Computed values

HfZrBiAs [No. 164] by DFT (r2SCAN) -> density of states at the Fermi energy including spin-orbit interaction 0.25 per eV per atom
V3Co2Pt3 [No. 47] by DFT (r2SCAN) -> density of states at the Fermi energy including spin-orbit interaction 0.73 per eV per atom, atomisation energy per atom including spin-orbit effects 5.19 eV per atom
Zr3Pt [Cmcm] by DFT (r2SCAN) -> density of states at the Fermi energy including spin-orbit interaction 1.01 per eV per atom, atomisation energy per atom including spin-orbit effects 6.09 eV per atom
Y5AlBi2 [No. 55] by r2SCAN+rVV10 -> density of states at the Fermi energy including spin-orbit interaction 0.53 per eV per atom
V4SnC2S [No. 187] by DFT (r2SCAN) -> density of states at the Fermi energy including spin-orbit interaction 0.51 per eV per atom
Ta4VRu5 [No. 123] by DFT (r2SCAN) -> density of states at the Fermi energy including spin-orbit interaction 0.88 per eV per atom, atomisation energy per atom including spin-orbit effects 6.86 eV per atom
Sc6MgHf2 [No. 187] by DFT (r2SCAN) -> density of states at the Fermi energy including spin-orbit interaction 0.67 per eV per atom, atomisation energy per atom including spin-orbit effects 4.16 eV per atom
Ti4RhIr3 [I4/mmm] by DFT (r2SCAN) -> density of states at the Fermi energy including spin-orbit interaction 0.97 per eV per atom, atomisation energy per atom including spin-orbit effects 6.28 eV per atom
Sc3PtAl3Ge2 [No. 189] by DFT (r2SCAN) -> density of states at the Fermi energy including spin-orbit interaction 0.44 per eV per atom
Ca2Au4In3 [No. 64] by DFT (r2SCAN) -> density of states at the Fermi energy including spin-orbit interaction 0.39 per eV per atom
Tm5Ir2 [No. 15] by DFT (r2SCAN) -> density of states at the Fermi energy including spin-orbit interaction 0.74 per eV per atom
CuAu3Zn4 [No. 166] by DFT (r2SCAN) -> density of states at the Fermi energy including spin-orbit interaction 0.24 per eV per atom